KAgGeF6 (F-43m, No. 216)
functional: MS2
calculated width of the largest electronic gap close to E_F: 2.359 eV
calculated energy gap between occupied and unoccupied states: 2.359 eV